Simulation summary

cubic BAs, +2% biaxial strain in the (110) plane
functional: r²SCAN
density: 5.014 g/cm³
mean distance to the nearest neighbour: 2.085 Å
shortest distance from As to its first shell of neighbours: 2.085 Å
longest distance from As to its first shell of neighbours: 2.109 Å
strain normal to the (110) plane: -0.468 %
measured: unstrained BAs (zincblende, F-43m): density = 5.22 g/cm³ (300 K)

SiTe₂F₅ (C2/m)
functional: r²SCAN+D3(BJ)
density: 4.614 g/cm³
mean distance to the nearest neighbour: 1.929 Å
lattice constant b: 3.721 Å
lattice constant c: 6.074 Å
β of the conventional cell: 91.30 °
mean distance from the Te site to its 4 nearest neighbours: 2.855 Å

LaAlOTe2 (Pca21)
functional: GGA-PBEsol
density: 5.957 g/cm³
mean distance to the nearest neighbour: 2.514 Å
lattice constant a: 5.953 Å
lattice constant b: 13.63 Å
lattice constant c: 6.003 Å
mean distance from the Al site to its 4 nearest neighbours: 2.655 Å

Co2FeSi (Fm-3m), -2.4% uniaxial strain along [001]
functional: r²SCAN
density: 7.694 g/cm³
mean distance to the nearest neighbour: 2.419 Å
shortest distance from Si to its first shell of neighbours: 2.419 Å
longest distance from Si to its first shell of neighbours: 2.419 Å
mean transverse strain: 0.813 %